Calculated properties

Calculations on bcc V(110)/hexagonal WSe₂(0001) with r²SCAN+rVV10 (remark: this method failed a lab check: work of separation) yield a work of separation of 1.44 J/m2. Calculations on C15 NdMg₂(111)/cubic LaMg₂(111) with r²SCAN+rVV10 yield a work of separation of 2.04 J/m2, a minimum distance across the interface d_min of 3.06 angstrom and a contact potential difference Φ(NdMg₂) − Φ(LaMg₂) of -0.546 eV.